Calculated properties

Within PBE, NiCoSrBaO5 (Pmmm, orthorhombic) is found to have a net spin moment of 0.49 μB/atom. Within PBEsol, NiAgPCl (R3m, rhombohedral) (remark: doubtful: the average over energy may be far from the value at the Fermi level itself, and can even change the other way) is found to have a DOS within ~0.2 eV of E_F of 0.621 states/eV per atom.